| Compound | System | Functional | Remark | Result |
|---|---|---|---|---|
| methylated amorphous SiO2 (a model of SiOCH), with 2.8 Si-CH3 and 1.4 OH per nm², carrying the product of O-H* + Mo(MeCp)(CO)2(NO) → O-Mo(CO)2(NO)* + MeCpH | reaction Mo(CO)2(NO)* + H2 → MoH(CO)2(NO)* + H* (with that H on an atom that held the fragment), 1.45 nm² supercell, gas pressure 10 Pa | transition-state theory on optB88-vdW//r2SCAN+rVV10 | not checked against measurements; one patch of a glass that a learned potential made; the product can fall back, so it assumes a further step that takes 1 s; the slab may have a lower form; with estimated vibrations | log10 of the net rate per site in s⁻¹ at 150 °C, for this reaction in the absence of competing ones -22.0; log10 of the net rate per site in s⁻¹ at 250 °C, for this reaction in the absence of competing ones -19.9; log10 of the net rate per site in s⁻¹ at 350 °C, for this reaction in the absence of competing ones -18.6; log10 of the net rate per site in s⁻¹ at 450 °C, for this reaction in the absence of competing ones -17.6 |
| clean TiN(100) | reaction Ru(cymene)(chd) → Ru(cymene)* + chd* (Ru(cymene)(chd) = (1,3-cyclohexadiene)(p-cymene)ruthenium) at a full inhibitor layer of acetylacetone (enol) (bound by Hacac → C5H7O2* + ½ H2; 3.4 per nm²), less one molecule per cell,, 1.78 nm² supercell, gas pressure 10 Pa | transition-state theory on r2SCAN+rVV10 | not checked against measurements; from a constrained structure, not a true saddle; its electronic state is in doubt; the final products' energy is unknown; with estimated vibrations | log10 of the net rate per site in s⁻¹ at 150 °C, for this reaction in the absence of competing ones -53.2; log10 of the net rate per site in s⁻¹ at 250 °C, for this reaction in the absence of competing ones -43.6; log10 of the net rate per site in s⁻¹ at 350 °C, for this reaction in the absence of competing ones -36.9 |
| a-HfO$_2$ with an OH site density of 6.7 sites/nm² | reaction O-H* + Hf(NMe2)4 → O-Hf(NMe2)3* + HNMe2 (Hf(NMe2)4 = tetrakis(dimethylamido)hafnium) at a full inhibitor layer of p-toluidine (bound by toluidine + OH* → C7H8N* + H2O; 4.2 per nm²), less one molecule per cell,, 1.19 nm² supercell, gas pressure 10 Pa | transition-state theory on HSE06-D3(BJ)//r2SCAN+rVV10 | not checked against measurements; from a constrained structure, not a true saddle; one patch of a glass that a learned potential made; with estimated vibrations | log10 of the net rate per site in s⁻¹ at 150 °C, for this reaction in the absence of competing ones -31.3; log10 of the net rate per site in s⁻¹ at 250 °C, for this reaction in the absence of competing ones -26.4; log10 of the net rate per site in s⁻¹ at 350 °C, for this reaction in the absence of competing ones -23.0 |
| clean Cu(111) surface | reaction [C4H9S]* + Ru(PhEt)(Et-chd) → [C4H9S]Ru(PhEt)* + Et-chd (Ru(PhEt)(Et-chd) = (1-ethyl-1,4-cyclohexadiene)(ethylbenzene)ruthenium) at a full inhibitor layer of butanethiol (bound by BuSH → C4H9S* + ½ H2; 6.1 per nm²), less one molecule per cell,, 1.48 nm² supercell, gas pressure 10 Pa | transition-state theory on r2SCAN+rVV10 | not checked against measurements; from a constrained structure, not a true saddle; its electronic state is in doubt; the final products' energy is unknown; with estimated vibrations | log10 of the net rate per site in s⁻¹ at 150 °C, for this reaction in the absence of competing ones -38.0; log10 of the net rate per site in s⁻¹ at 250 °C, for this reaction in the absence of competing ones -30.7; log10 of the net rate per site in s⁻¹ at 350 °C, for this reaction in the absence of competing ones -25.6 |
| bare W(110) | reaction [C6H5O]* + MoCl5 → Cl* + [C6H5O]MoCl4* at a full inhibitor layer of phenol (bound by phenol → C6H5O* + ½ H2; 2.7 per nm²), 1.48 nm² cell, gas at 10 Pa | transition-state theory on optB88-vdW//r2SCAN+rVV10 | not checked against measurements; with estimated vibrations | log10 of the net rate per site in s⁻¹ at 250 °C, for this reaction in the absence of competing ones 4.1; log10 of the net rate per site in s⁻¹ at 400 °C, for this reaction in the absence of competing ones 4.1; log10 of the net rate per site in s⁻¹ at 550 °C, for this reaction in the absence of competing ones 4.0 |
| clean Ru(0001) surface | reaction Ru(EtCp)2 → C14H17Ru* + H* (by C-H scission; Ru(EtCp)2 = bis(ethylcyclopentadienyl)ruthenium) at a full inhibitor layer of (dimethylamino)dimethyl(3,3,3-trifluoropropyl)silane (bound by SiMe2(C2H4CF3)(NMe2) → SiC7H15NF3* + ½ H2; 1.9 per nm²), 1.57 nm² supercell, gas pressure 10 Pa | transition-state theory on r2SCAN+rVV10 | not checked against measurements; an unconfirmed saddle; assumes that the H is carried off; may include the layer's own decomposition; other bonds change too; the inhibitors move aside, over an unknown barrier; the true top may be higher; with estimated vibrations | log10 of the net rate per site in s⁻¹ at 150 °C, for this reaction in the absence of competing ones 4.2; log10 of the net rate per site in s⁻¹ at 250 °C, for this reaction in the absence of competing ones 4.1; log10 of the net rate per site in s⁻¹ at 350 °C, for this reaction in the absence of competing ones 4.1 |
| clean Mo(110) surface | reaction C5H13O2Si* + H2 → C5H14O2Si + H* at a full inhibitor layer of trimethoxy(propyl)silane (bound by Si(nPr)(OMe)3 → SiC5H13O2* + CH2O* + ½ H2; 2.0 per nm²), 1.54 nm² supercell, gas pressure 10 Pa | transition-state theory on optB88-vdW//r2SCAN+rVV10 | r2SCAN+rVV10 missed its lab check on layers' densities and losses; a lower path may exist; an unconfirmed saddle; the loss may only thin the layer; the saddle may be that of another motion; with estimated vibrations | log10 of the net rate per site in s⁻¹ at 150 °C, for this reaction in the absence of competing ones -8.8; log10 of the net rate per site in s⁻¹ at 250 °C, for this reaction in the absence of competing ones -6.3; log10 of the net rate per site in s⁻¹ at 350 °C, for this reaction in the absence of competing ones -4.7; log10 of the net rate per site in s⁻¹ at 450 °C, for this reaction in the absence of competing ones -3.4 |
| 4H-SiC(0001), with one H on each top Si atom | reaction Si-H* + HfCp(NMe2)3 → Si-NMe2* + HfH(C5H5)(NMe2)2 (HfCp(NMe2)3 = (cyclopentadienyl)tris(dimethylamido)hafnium), 0.98 nm² cell, gas at 10 Pa | transition-state theory on ωB97M-V//r2SCAN+rVV10 | r2SCAN+rVV10 missed its lab check on sticking probabilities; on the hexagonally stacked one of this polytype's two terraces; with estimated vibrations | log10 of the net rate per site in s⁻¹ at 150 °C, for this reaction in the absence of competing ones -27.8; log10 of the net rate per site in s⁻¹ at 250 °C, for this reaction in the absence of competing ones -23.4; log10 of the net rate per site in s⁻¹ at 350 °C, for this reaction in the absence of competing ones -20.3; log10 of the net rate per site in s⁻¹ at 450 °C, for this reaction in the absence of competing ones -18.0 |